First-principles data

## Gd6PuO12 (R-3)
r2SCAN+U results
Pu–O nearest-neighbor distance: 2.08 Å
Gd–O nearest-neighbor distance: 2.25 Å

## Sr2AgGa (Amm2)
DFT-r2SCAN results
Ag–Ga nearest-neighbor distance: 2.72 Å
Sr–Ag nearest-neighbor distance: 3.23 Å
Sr–Ga nearest-neighbor distance: 3.27 Å

## Heusler Co2FeIn (Fm-3m)
DFT-r2SCAN results
Co–Fe nearest-neighbor distance: 2.57 Å
Co–In nearest-neighbor distance: 2.57 Å

## CsK2Au3As2 (R-3m)
r2SCAN+rVV10 results
Au–As nearest-neighbor distance: 2.51 Å
K–As nearest-neighbor distance: 3.35 Å
Cs–Au nearest-neighbor distance: 3.86 Å

## Ca2In3PaTe6 (C2/m)
r2SCAN+rVV10 results
Pa–Te nearest-neighbor distance: 3.01 Å
Ca–Te nearest-neighbor distance: 3.17 Å
In–Te nearest-neighbor distance: 3.31 Å

## ordered MnFe2Ge0.25Si0.75 (R-3m)
DFT-r2SCAN results
Mn–Fe nearest-neighbor distance: 2.37 Å
Fe–Si nearest-neighbor distance: 2.40 Å
Fe–Ge nearest-neighbor distance: 2.42 Å

## AgCoF4 (C2/m)
r2SCAN+U results
Co–F nearest-neighbor distance: 1.81 Å
Ag–F nearest-neighbor distance: 2.39 Å

## La12InGe5 (Immm)
DFT-r2SCAN results
Ge–Ge nearest-neighbor distance: 2.53 Å
La–Ge nearest-neighbor distance: 3.07 Å
La–In nearest-neighbor distance: 3.50 Å

## Ba3Pd4Zn2In2 (P-3m1)
DFT-r2SCAN results
Pd–Zn nearest-neighbor distance: 2.62 Å
Pd–In nearest-neighbor distance: 2.70 Å
Ba–Pd nearest-neighbor distance: 3.31 Å

## Mn5Pd6Ga (Immm)
DFT-r2SCAN results
Pd–Ga nearest-neighbor distance: 2.65 Å
Mn–Pd nearest-neighbor distance: 2.67 Å

## La2NiIr3Ga4 (P-4m2)
DFT-r2SCAN results
Ir–Ga nearest-neighbor distance: 2.46 Å
Ni–Ga nearest-neighbor distance: 2.46 Å
La–Ir nearest-neighbor distance: 3.24 Å

## NaRuCl5 (C2/c)
r2SCAN+rVV10 results
Ru–Cl nearest-neighbor distance: 2.29 Å
Na–Cl nearest-neighbor distance: 2.80 Å

## SrCa2AlO (P4/mmm)
DFT-r2SCAN results
Ca–O nearest-neighbor distance: 2.41 Å
Sr–O nearest-neighbor distance: 2.61 Å
Sr–Al nearest-neighbor distance: 3.40 Å

## Co3Ge2 (R-3m)
DFT-r2SCAN results
Co–Ge nearest-neighbor distance: 2.39 Å

## RbKNaAs (P-3m1)
r2SCAN+rVV10 results
Na–As nearest-neighbor distance: 3.09 Å
K–As nearest-neighbor distance: 3.48 Å
Rb–K nearest-neighbor distance: 3.54 Å

## HfNi2Zn (Fm-3m)
DFT-r2SCAN results
Hf–Ni nearest-neighbor distance: 2.60 Å
Ni–Zn nearest-neighbor distance: 2.60 Å

## Na3MgMn2O6 (P1)
r2SCAN+U results
Mn–O nearest-neighbor distance: 1.89 Å
Mg–O nearest-neighbor distance: 2.05 Å
Na–O nearest-neighbor distance: 2.27 Å

## K2BaCdBr6 (R3)
r2SCAN+rVV10 results
Cd–Br nearest-neighbor distance: 2.77 Å
Ba–Br nearest-neighbor distance: 3.13 Å
K–Br nearest-neighbor distance: 3.20 Å

## YbPtGe (Pnma)
DFT-r2SCAN results
Pt–Ge nearest-neighbor distance: 2.54 Å
Yb–Pt nearest-neighbor distance: 2.98 Å

## MnNi4Al (C2/m)
DFT-r2SCAN results
Ni–Al nearest-neighbor distance: 2.48 Å
Ni–Ni nearest-neighbor distance: 2.49 Å
Mn–Ni nearest-neighbor distance: 2.50 Å

## RbFe2I8 (C2/m)
r2SCAN+U+rVV10 results
Fe–I nearest-neighbor distance: 2.54 Å
Rb–I nearest-neighbor distance: 3.62 Å

## Ti3NbCo2 (P4/mmm)
DFT-r2SCAN results
Ti–Co nearest-neighbor distance: 2.58 Å
Ti–Nb nearest-neighbor distance: 2.90 Å

## K2LiTiAs2 (Ibam)
r2SCAN+rVV10 results
Ti–As nearest-neighbor distance: 2.55 Å
Li–As nearest-neighbor distance: 2.72 Å
K–Li nearest-neighbor distance: 3.39 Å

## LaRu2Ga5 (Immm)
DFT-r2SCAN results
Ru–Ga nearest-neighbor distance: 2.39 Å
La–Ga nearest-neighbor distance: 3.33 Å

## NiIrB (F-43m)
DFT-r2SCAN results
Ir–B nearest-neighbor distance: 2.19 Å
Ni–B nearest-neighbor distance: 2.19 Å

## Rh2Cu (P-3m1)
DFT-r2SCAN results
Rh–Cu nearest-neighbor distance: 2.62 Å

## Y2Nb2Ge2C (I4/mmm)
DFT-r2SCAN results
Nb–C nearest-neighbor distance: 2.12 Å
Y–C nearest-neighbor distance: 2.51 Å
Nb–Ge nearest-neighbor distance: 2.88 Å

## Sr2Cu4Ga3Sn (P-4m2)
DFT-r2SCAN results
Cu–Ga nearest-neighbor distance: 2.46 Å
Cu–Sn nearest-neighbor distance: 2.63 Å
Sr–Cu nearest-neighbor distance: 3.30 Å

## Fe4Co8Al3Si (R-3m)
DFT-r2SCAN results
Co–Si nearest-neighbor distance: 2.38 Å
Fe–Co nearest-neighbor distance: 2.40 Å
Co–Al nearest-neighbor distance: 2.44 Å

## Ni12InSn3 (P4/mmm)
DFT-r2SCAN results
Ni–Ni nearest-neighbor distance: 2.60 Å
Ni–Sn nearest-neighbor distance: 2.60 Å
Ni–In nearest-neighbor distance: 2.61 Å

## Ca3Pd2Sb4 (C2/m)
r2SCAN+rVV10 results
Pd–Sb nearest-neighbor distance: 2.69 Å
Ca–Pd nearest-neighbor distance: 2.99 Å
Ca–Sb nearest-neighbor distance: 3.24 Å

## Sr3Ag2Al9 (Immm)
DFT-r2SCAN results
Ag–Al nearest-neighbor distance: 2.70 Å
Al–Al nearest-neighbor distance: 2.70 Å
Sr–Al nearest-neighbor distance: 3.25 Å